Calculated properties

1. ZrTi2NbN4 (P4/mmm): SevenNet-0 (machine-learned potential) (remark: without LO-TO splitting) top optical phonon 586 cm⁻¹
2. Ni4Zn3Al (I4/mmm), at 2.5 GPa: PBEsol density of states within about 0.2 eV of the Fermi level 0.351 states/eV per atom
3. Mo3In (Cmmm): PBEsol density of states within about 0.2 eV of the Fermi level 0.652 states/eV per atom, mean Fermi velocity 4.912 10⁵ m/s, Drude plasma energy (mean over directions) 5.639 eV, resistivity times mean free path, ρλ (mean over directions) 9.017 10⁻¹⁶ Ω m²
4. Mg2TiAl (P4/mmm), on the lattice of Mg2TiSn: PBEsol resistivity from phonons at 300 K (in the basal plane) 17.55 μΩ cm, resistivity from phonons at 300 K (along c) 22.41 μΩ cm, electron-phonon coupling constant λ 0.174, electrons' mean free path at 300 K 9.451 nm